First-principles data

## W5Ag3 intermetallic in Immm
HSE06 results
density of states within about 0.2 eV of the Fermi level: 0.548 states/eV per atom

## Ni3AgSn2Bi intermetallic in Cm, (010) facet, 4.2 Å slab
HSE06 results
calculated band gap: 0.00 eV

## HfSnS2Te2 in P3m1, neutral Te-on-Sn antisite (next to 6 Te), 36-atom cell
OFR2 results
density of states within about 0.4 eV of the Fermi level: 0.302 states/eV per atom

## Mg2Al3GaGe2N8 in Cm
HSE06 results
median energy of the optical transitions: 9.342 eV

## Mg2Cd2Zn2Se5S in C2
HSE06 results
remark: doubtful: it includes the strain energy of another functional's geometry
energy of mixing from MgCdZnS3 and MgCdZnSe3 in the Imm2 structure: -0.019 meV/atom

## SrBeF4 in P21/c, Ga substituting for Be, 1 in 8
r²SCAN results
calculated widest gap near the Fermi level: 4.155 eV
calculated gap between filled and empty levels: 1.745 eV

## AuCu2Sn3 in P-3m1, neutral Sn vacancy (site 1 of 3), 36-atom cell, from the pure elements
PBEsol results
formation energy: 1.92 eV

## LiRuO2 (lithium ruthenium oxide) in Pnnm
r²SCAN results
density of states within about 0.4 eV of the Fermi level: 0.438 states/eV per atom